Simulation summary

FeNi12Al3 (space group P4/mmm) by r²SCAN with spin–orbit coupling => magnetocrystalline anisotropy energy per unit volume -0.080 MJ/m³, magnetocrystalline anisotropy energy -0.015 meV per magnetic atom
VAu (space group C2/m) by r²SCAN with spin–orbit coupling => magnetocrystalline anisotropy energy per unit volume 0.54 MJ/m³, magnetocrystalline anisotropy energy 0.11 meV per magnetic atom
Sc6FeCo (space group I4/mmm) by r²SCAN with spin–orbit coupling => magnetocrystalline anisotropy energy per unit volume 0.041 MJ/m³, magnetocrystalline anisotropy energy 0.021 meV per magnetic atom, anisotropy field 0.48 T, magnetic hardness parameter 1.04, upper limit of the energy product 10 kJ/m³
Co2Ir (space group Cmcm) by r²SCAN with spin–orbit coupling => magnetocrystalline anisotropy energy per unit volume 1.16 MJ/m³